Simulation summary

Within r²SCAN+D3(BJ), monoclinic InSbCl<sub>6</sub> (C2/m) is found to have a hole mass (harmonic mean over directions) of 1.070 m_e.
Within TASK, monoclinic InSbS (C2/m) is found to have a hole mass (harmonic mean over directions) of 0.686 m_e.
cubic perovskite NaNbO<sub>3</sub> was studied in r2SCAN meta-GGA (remark: doubtful), where its hole mass (harmonic mean over directions) equals 1.591 m_e.
triclinic C<sub>2</sub>H<sub>7</sub>N<sub>3</sub>O<sub>2</sub> (P-1) (2 GPa) was studied in rVV10 (remark: doubtful), where its hole mass (harmonic mean over directions) equals 3.043 m_e.
triclinic C<sub>4</sub>H<sub>5</sub>BrClN<sub>3</sub> (P-1) was studied in rVV10 (remark: doubtful), where its hole mass (harmonic mean over directions) equals 1.623 m_e.
Within DFT-LDA, monoclinic NiN<sub>4</sub>H<sub>6</sub>O<sub>4</sub> (C2/m) (6 GPa) (remark: doubtful) is found to have a hole mass (harmonic mean over directions) of 7.000 m_e.
Ba2AlGaSn2H2 (P3m1) (+1.5% uniaxial strain along [0001]) was studied in r2SCAN meta-GGA, where its hole mass (harmonic mean over directions) equals 0.120 m_e, its energy relative to the unstrained cell equals 0.750 meV/atom and its uniaxial stress, positive in tension equals 0.752 GPa.
Within LMBJ, rhombohedral ordered Mg<sub>0.5</sub>Cd<sub>0.5</sub>S<sub>0.75</sub>Te<sub>0.25</sub> (R3m) is found to have a hole mass (harmonic mean over directions) of 0.566 m_e.
Within r2SCAN meta-GGA, tetragonal GeSe<sub>2</sub> (I-42d) (8 GPa) is found to have a hole mass (harmonic mean over directions) of 0.312 m_e.
Within r2SCAN meta-GGA, rhombohedral In<sub>3</sub>Ga<sub>4</sub>P<sub>4</sub>As<sub>3</sub> (R3m) is found to have a hole mass (harmonic mean over directions) of 0.195 m_e.
rhombohedral Se (R-3) (1.5 GPa) was studied in vdW-DF3-opt2 (remark: doubtful), where its hole mass (harmonic mean over directions) equals 0.278 m_e. Measurements on Se (trigonal, P3121) at ambient pressure find a hole mass of 1.4 m_e (density-of-states).
Within DFT (PBEsol), MgHgCdTe3 (P3m1) is found to have a hole mass (harmonic mean over directions) of 0.114 m_e.
Within HSE06 hybrid DFT, RbKCu2C4 (P-4m2) (remark: doubtful) is found to have a hole mass (harmonic mean over directions) of 1.274 m_e.
Within DFT (PBEsol), rhombohedral In<sub>2</sub>Ga<sub>3</sub>Al<sub>2</sub>P<sub>7</sub> (R3m) (+1.5% axial strain along [1-100] at fixed cross-section) is found to have a hole mass (harmonic mean over directions) of 0.267 m_e, an energy relative to the unstrained cell of 2.038 meV/atom and a uniaxial stress, positive in tension of 2.085 GPa.
Li3TaO4 (Pmn21) (at 2.5 GPa) was studied in GLLB-SC (remark: doubtful), where its hole mass (harmonic mean over directions) equals 2.494 m_e.
tetragonal Ge<sub>2</sub>Sn<sub>3</sub>ZnO<sub>6</sub> (P4mm) (0.5 GPa) was studied in rVV10, where its hole mass (harmonic mean over directions) equals 1.336 m_e.
monoclinic Cd<sub>6</sub>S<sub>2</sub>SeTe<sub>3</sub> (Cm) ((001) plane strained biaxially by +1%) was studied in AM05, where its hole mass (harmonic mean over directions) equals 0.172 m_e, its energy relative to the unstrained cell equals 0.999 meV/atom and its mean in-plane stress, positive in tension equals 0.524 GPa.
triclinic C<sub>22</sub>H<sub>12</sub>N<sub>2</sub>O<sub>2</sub>S (P-1) (4 GPa) was studied in optB88-vdW, where its hole mass (harmonic mean over directions) equals 2.939 m_e.
monoclinic BeZnSe<sub>2</sub> (Cm) (uniaxial strain ∥ [010]: -0.8%) was studied in DFT (PBEsol), where its hole mass (harmonic mean over directions) equals 0.336 m_e, its energy relative to the unstrained cell equals 0.432 meV/atom and its uniaxial stress, positive in tension equals -0.818 GPa.
Within GLLB-SC, rhombohedral Ge<sub>4</sub>SF<sub>6</sub> (R3) is found to have a hole mass (harmonic mean over directions) of 1.187 m_e.
tetragonal AgCd<sub>2</sub>InSe<sub>4</sub> (I-42m) was studied in AM05 (remark: doubtful: the gap is so narrow that the bands may be inverted), where its hole mass (harmonic mean over directions) equals 0.103 m_e.
Within r²SCAN+D3(BJ), monoclinic C<sub>2</sub>H<sub>5</sub>N<sub>3</sub>S<sub>3</sub> (Cc) is found to have a hole mass (harmonic mean over directions) of 3.345 m_e.
Within DFT (PBEsol), Mg2Zn2SSe3 (R3m) is found to have a hole mass (harmonic mean over directions) of 0.390 m_e.
C26H18Se2 (P-1) was studied in rVV10 (remark: doubtful: the cell isn't fully relaxed), where its hole mass (harmonic mean over directions) equals 3.861 m_e.
orthorhombic KLaHf<sub>2</sub>O<sub>6</sub> (Amm2) was studied in r2SCAN meta-GGA, where its hole mass (harmonic mean over directions) equals 1.368 m_e.
Within r²SCAN+rVV10, ZrTiPd2Si2 (R3m) (+2.4% biaxial strain in the (11-20) plane, other dimensions held) is found to have a hole mass (harmonic mean over directions) of 0.684 m_e, an energy relative to the unstrained cell of 21.14 meV/atom and a mean in-plane stress, positive in tension of 7.669 GPa.
Within DFT (PBEsol), tetragonal Li<sub>2</sub>MnSnSe<sub>4</sub> (I-4) ((110) plane strained biaxially by +1.5%) is found to have a hole mass (harmonic mean over directions) of 1.175 m_e, a largest spin moment on one atom of 4.131 μB, an energy relative to the unstrained cell of 1.709 meV/atom and a mean in-plane stress, positive in tension of 0.791 GPa.
orthorhombic Sn<sub>3</sub>MgO<sub>4</sub> (Amm2) was studied in r²SCAN+rVV10, where its hole mass (harmonic mean over directions) equals 0.769 m_e.
Within rVV10, triclinic C<sub>3</sub>H<sub>3</sub>N<sub>7</sub>O<sub>3</sub> (P-1) (remark: doubtful) is found to have a hole mass (harmonic mean over directions) of 3.769 m_e.
monoclinic C<sub>20</sub>H<sub>12</sub>Cl<sub>2</sub>N<sub>4</sub>O<sub>4</sub> (Cc) was studied in rVV10, where its hole mass (harmonic mean over directions) equals 5.611 m_e.
tetragonal Sc<sub>2</sub>In<sub>3</sub>Al<sub>2</sub>N<sub>7</sub> (I4mm) was studied in r²SCAN-L (remark: doubtful: the gap is so narrow that the bands may be inverted), where its hole mass (harmonic mean over directions) equals 0.589 m_e.
tetragonal Nb<sub>4</sub>Ir<sub>4</sub>Ga<sub>2</sub>BiSb (I-4) was studied in r2SCAN meta-GGA, where its hole mass (harmonic mean over directions) equals 0.459 m_e.